First-principles data

PBEsol on HSE06 bands predicts that negative charge carriers (e⁻) in t-ZrO2 has a maximum phonon energy of 95 meV.
DFT (r2SCAN) gives Heusler Cu2ZrIn a maximum phonon energy of 27 meV.
DFT (r2SCAN) predicts that YScPt2Ga2 (P-3m1, No. 164) has a maximum phonon energy of 33 meV.
PBEsol+SOC predicts that ThGeSe (I4/mmm, No. 139) has a maximum phonon energy of 24 meV.
DFT (r2SCAN) gives T2-V5SiB2 a maximum phonon energy of 80 meV.
DFT (r2SCAN) gives ScMg2Rh3 (P-3m1, No. 164) a maximum phonon energy of 42 meV.
DFT (r2SCAN) predicts that A15 Cr has a maximum phonon energy of 43 meV.
PBEsol on HSE06 bands gives electrons in tetragonal BaO2 (I4/mmm) a maximum phonon energy of 110 meV.
DFT (r2SCAN) predicts that Zr2Zn3Ga3 (Pmmm, No. 47) has a maximum phonon energy of 32 meV.
DFT (r2SCAN) gives TiRh4Zn2Al (P4/mmm, No. 123) a maximum phonon energy of 41 meV.
DFT (r2SCAN) predicts that Y2Rh2CuSi3 (Amm2, No. 38) has a maximum phonon energy of 53 meV.
DFT (r2SCAN) predicts that WNiP2 (P63/mmc) has a maximum phonon energy of 54 meV.
DFT (r2SCAN) gives Nb4Mo3Ru (Pmmm, No. 47) a maximum phonon energy of 33 meV.
DFT (r2SCAN) gives Ti3ZnC (Pm-3m) a maximum phonon energy of 88 meV.
DFT (r2SCAN) gives Ca3Zn3Al (Cmcm, No. 63) a maximum phonon energy of 36 meV.
DFT (r2SCAN) gives WC-type MoP a maximum phonon energy of 55 meV.
DFT (r2SCAN) predicts that LuB2C2 (P4/mbm, No. 127) has a maximum phonon energy of 170 meV.
DFT (r2SCAN) gives Sc4RhGa12 (Im-3m, No. 229) a maximum phonon energy of 32 meV.
DFT (r2SCAN) predicts that Sc5Bi4Te (I4/m, No. 87) has a maximum phonon energy of 28 meV.
PBEsol+SOC gives ZrPtGa (P-62c, No. 190) a maximum phonon energy of 30 meV.
DFT (r2SCAN) gives NbPd8 (I4/mmm, No. 139) a maximum phonon energy of 28 meV.
DFT (r2SCAN) predicts that HoNi4B (P6/mmm, No. 191) has a maximum phonon energy of 80 meV.
DFT (r2SCAN) predicts that LuCuIn (P-62m, No. 189) has a maximum phonon energy of 26 meV.
DFT (r2SCAN) gives BaIrP (P213) a maximum phonon energy of 47 meV.